First-principles data

When As1 P1 Te2 Y4 (space group P2/m) is calculated with r²SCAN+rVV10, the unscreened plasma energy of free electrons is 3.86 eV, the least unscreened plasma energy over polarisations is 2.81 eV, the lowest plasmon is 16.26 eV, the sunlight absorbed by an opaque piece is 62 %, the daylight through a 10 nm film is 57 % and the width of hyperbolic range is 0.48 eV. When SrCoPdGe2 (space group I-4m2) is calculated with r²SCAN, the electrons per atom (filled shells, Ge 4p) is 3.2 and the band centre from the Fermi level (filled shells, Ge 4p) is -2.97 eV. We ran r²SCAN on D03 FeCo3 and found that its log moment slope with log volume is 0.43 and its hydrostatic bulk modulus is 201 GPa. We ran r²SCAN on the Y-Mg-Ag compound Y2MgAg3 (space group P-3m1) and found that its absorption of a small sphere in water (400 to 700 nm) is 32 μm²/μm³ and its absorption of a small sphere in water (700 to 1350 nm) is 6.8 μm²/μm³. When the Ca-La-Mg compound CaLa2Mg5 (space group I4/mmm) is calculated with r²SCAN, the volume is 29 Å³/atom. We ran HSE06 on ordered In0.5Al0.5S (space group I4/mcm) and found that its calculated band gap with spin-orbit coupling is 0.00 eV. We ran r²SCAN+U+rVV10 on the thallium magnesium manganese chloride TlMgMnCl5 (space group C2/c) and found that its mean Bader charge (Tl) is 0.78 e, its mean Bader charge (Mg) is 1.75 e, its mean Bader charge (Mn) is 1.42 e and its mean Bader charge (Cl) is -0.79 e. When the Ca-Ag-Zn compound Ca4AgZn3 (space group R-3m) is calculated with r²SCAN, the absorption of a small sphere in water (400 to 700 nm) is 37 μm²/μm³ and the absorption of a small sphere in water (700 to 1350 nm) is 4.7 μm²/μm³. We ran r²SCAN on B1 Ir2 Si2 Sr2 (space group C2/m) and found that its elastic constant (C46) is -0.3 GPa. We ran r²SCAN+rVV10 on Fr2ThBr6 (space group Fm-3m) and found that its calculated least direct gap is 4.46 eV, its calculated band gap with spin-orbit coupling is 4.33 eV and its calculated least direct gap with spin-orbit coupling is 4.33 eV. We ran r²SCAN on the Sc-Pd-Cu compound Sc5PdCu4 (space group P4/mmm) and found that its colour CIELAB (L*) is 69, its colour CIELAB (a*) is 6, its colour CIELAB (b*) is 16 and its colour CIELAB (C*) is 17. When LaRh6Si4 (space group P-6m2) is calculated with r²SCAN, the colour CIELAB (L*) is 78, the colour CIELAB (a*) is 1, the colour CIELAB (b*) is 4 and the colour CIELAB (C*) is 4.